orthorhombic In2Ga6AsPBi6 (Imm2, No. 44) | PBEsol | mixing energy relative to InGa3AsBi3 and InGa3PBi3 in the Amm2 structure: 0.269 meV per atom